CsTa₃O₆ (space group R-3, #148) / r2SCAN+rVV10 / volume 17 A^3/atom